Computed values

compound & symmetry & functional & result \\
\hline
triclinic ZrAg$_2$Rb$_2$TeS$_3$ & P1, triclinic & r2SCAN+rVV10 & per-atom electron population of the occupied Rb(4p) states 6.0; centre of gravity of the occupied Rb 4p states with respect to the top of the valence band -10.98 eV; per-atom electron population of the occupied Ag(4d) states 9.8; centre of gravity of the occupied Ag 4d states with respect to the top of the valence band -3.59 eV; per-atom electron population of the occupied Zr(4d) states 2.9; per-atom electron population of the occupied Te(5s) states 1.8 \\
RaMnO2 & P3121 & HSE06 & computed minimum direct band gap 2.47 eV; computed band gap in the presence of spin-orbit coupling 2.27 eV \\
tetragonal indium gallium neptunium chloride (InGaNpCl$_6$) & P4$_2$nm, tetragonal & r2SCAN+U & magnitude of the Ga quadrupole coupling constant 7.49 MHz; highest NQR transition frequency for Ga 4.17 MHz \\
trigonal magnesium aluminum oxide (MgAl$_2$O$_4$) & P3m1, trigonal & r²SCAN & effective hole mass parallel to the ab plane 4.5 m_e \\
tetragonal intermetallic PdAuIn$_4$ & P4/mmm, tetragonal & r²SCAN & real part of the dielectric function at 633 nm -6.2; optical dielectric constant (imaginary part, 633 nm) 16 \\
SrBi2Cu2O4Se2 & I4/mmm & r2SCAN+rVV10 & perceptual lightness L* 48; a* value -9; colour coordinate b* 1; metric chroma C*$_{ab}$ 9 \\
monoclinic gold indium arsenide (AuInAs$_2$) & P2/m, monoclinic & r²SCAN & interband imaginary permittivity ε″ at 0.5 eV 49; interband imaginary permittivity ε″ at 0.75 eV 50; interband imaginary permittivity ε″ at 1 eV 42; interband imaginary permittivity ε″ at 1.25 eV 34; interband imaginary permittivity ε″ at 1.5 eV 27; interband imaginary permittivity ε″ at 2 eV 25 \\
hexagonal hafnium zinc indium carbide (Hf$_4$ZnInC$_2$) & P$\bar{6}$m2, hexagonal & r²SCAN & interband imaginary permittivity ε″ at 3 eV 12; interband imaginary permittivity ε″ at 5 eV 8.2 \\